DFT-r2SCAN run on (110) CaZnSn surface in F-43m, no. 216, t_film = 11.7 Å finished: DOS within ~0.2 eV of E_F = 0.139 states/eV per atom